We ran DD-PBE0 on HSE06 geometries on a substitutional N impurity at the O site adjacent to a vacancy on the O sublattice (N(O)–V(O)) in monoclinic HfO₂ (P2₁/c, monoclinic) (charge 0, spin 1/2, on the O site with 4 Hf at a mean 2.20 Å and the O site with 3 Hf at a mean 2.08 Å, about C1 symmetry, nucleus: Hf with 7 O at 2.05 to 2.25 Å, 3.37 Å from the atom with the most spin) (remark: hardly checked against measurements for such a metal; the orbital term is left out, and may be large; the isotropic part lacks core polarization) and found that its Hf-177 isotropic HFCC is 17.5 MHz and its dipolar ¹⁷⁷Hf hyperfine coupling constant T (A∥ = a_iso + 2T) is 0.44 MHz.